PBEsol run on Co3RuNi4Si4 in Cm (remark: doubtful: the cells may be in different spin or electronic states, so their differences needn't come from the stated change) finished: DOS within ~0.4 eV of EF = 0.779 states/eV per atom
r2SCAN run on Nb5Ir7 in Pmm2, pressure: 8 GPa (remark: doubtful: the average over energy may be far from the value at the Fermi level itself, and can even change the other way) finished: DOS within ~0.4 eV of EF = 0.758 states/eV per atom